First-principles data

When Os3Se8 in R-3 is calculated with r²SCAN, the G is 74 GPa and the Young's modulus is 177 GPa.
We ran r²SCAN on CsNdIr4Si4 in P4/nmm and found that its G is 52 GPa and its Young's modulus is 126 GPa.
We ran r²SCAN on Ca2BeZn3P4 in P21/m and found that its G is 53 GPa and its Young's modulus is 130 GPa.
We ran r²SCAN on Ta8Pt2C7 in P4/mmm and found that its G is 150 GPa and its Young's modulus is 386 GPa.
When YAl2C2 in P6_3/mmc is calculated with r²SCAN, the G is 103 GPa and the Young's modulus is 248 GPa.
We ran r2SCAN+rVV10 on Na3Ga3SiSe8 in P4/nbm and found that its G is 14 GPa and its Young's modulus is 35 GPa.
When W9Ru2PtC8 in P-6m2 is calculated with r²SCAN, the G is 208 GPa and the Young's modulus is 524 GPa.
When Hf9N10H2 in P-1 is calculated with r²SCAN, the G is 146 GPa and the Young's modulus is 364 GPa.
When CsKIn2F6 in Cm is calculated with r2SCAN+rVV10, the G is 12 GPa and the Young's modulus is 33 GPa.
When Cu2CdSiTeSe3 in Cm is calculated with r²SCAN, the G is 25 GPa and the Young's modulus is 67 GPa.
When YHf3N4 in P63/mmc is calculated with r²SCAN, the G is 163 GPa and the Young's modulus is 400 GPa.
We ran r²SCAN on Mg6SbPN2 in Fm-3m and found that its G is 76 GPa and its Young's modulus is 179 GPa.
When Al2Si2O7 in P-1 is calculated with r²SCAN, the G is 89 GPa and the Young's modulus is 224 GPa.
We ran r2SCAN+rVV10 on CsSc12As6Te9 in P-62m and found that its G is 19 GPa and its Young's modulus is 47 GPa.
When Mg2Sn3O8 in R-3m is calculated with r²SCAN, the G is 68 GPa and the Young's modulus is 174 GPa.
We ran r²SCAN on Sr5Ir2O9 in P321 and found that its G is 42 GPa and its Young's modulus is 111 GPa.
We ran r²SCAN on NbMo2C2O2 in P-3m1 and found that its G is 50 GPa and its Young's modulus is 128 GPa.
We ran GGA-PBEsol on TaZnGa2 in Cmmm and found that its G is 72 GPa and its Young's modulus is 184 GPa.
When Al2SbAsO8 in P2 is calculated with r2SCAN+rVV10, the G is 141 GPa and the Young's modulus is 352 GPa.
When ScAl2Se4 in P-3m1 is calculated with r2SCAN+rVV10, the G is 17 GPa and the Young's modulus is 45 GPa.
We ran GGA-PBEsol on MgPtZn in Imma and found that its G is 60 GPa and its Young's modulus is 156 GPa.
When K2ZnH4 in Pnma is calculated with r²SCAN, the G is 13 GPa and the Young's modulus is 32 GPa.
When NaRhSn in P4/nmm is calculated with r²SCAN, the G is 21 GPa and the Young's modulus is 55 GPa.
When Lu3NbO7 in C222_1 is calculated with r²SCAN, the G is 86 GPa and the Young's modulus is 218 GPa.